Calculated properties

[rVV10] Hf2TiSe4Te2 [C2/m], isolated sheet, 2 layers: work function = 5.21 eV
[DFT (r2SCAN)] Ba2Ag [Pnma], (010) slab, 7.1 Å film: work function = 2.46 eV